DFT results

[r²SCAN+rVV10] LiSbTe2 [P-3m1], neutral Sb vacancy, Sb-rich: formation energy = 1.2 eV
[the study of doping limits (r²SCAN, against HSE06's band edges)] ZnIn2SnO6 [R3]: p-type doping limit above the valence-band top = 2.33 eV, n-type doping limit below the conduction-band bottom = -0.77 eV
[r2SCAN meta-GGA] Ti₃Ag₂N₂ [No. 166]: density = 7.06 g/cm³, energy above competing phases = 74 meV/atom, cohesive energy = 5.32 eV/atom, states at Fermi level = 0.67 per eV per atom
[HSE06 hybrid DFT] Ti2CuAu3In2 [P-4m2]: density = 11.55 g/cm³, energy above competing phases = 43 meV/atom